First-principles data

## BaZr9C6O6 in C2/m, monoclinic
r²SCAN results
V/N: 15 A^3/atom

## Hf3W4C7 in P6_3/mmc, hexagonal
r²SCAN results
V/N: 11 A^3/atom

## Ta2ReOs4GeB2 in P4/mbm, tetragonal
r²SCAN results
V/N: 13 A^3/atom

## Sb2As2OSe2S3 in P21
r²SCAN+D4 results
V/N: 25 A^3/atom

## Ba21W6MoO42 in R-3, rhombohedral
r²SCANh results
V/N: 17 A^3/atom

## YbMn2AsN in Cmcm, orthorhombic
r²SCAN results
V/N: 15 A^3/atom

## Pb2Bi2Cu2O4TeSe in Pmma, orthorhombic
r²SCAN+rVV10 results
V/N: 19 A^3/atom

## CsNdS2 in R-3m
r²SCAN+rVV10 results
V/N: 31 A^3/atom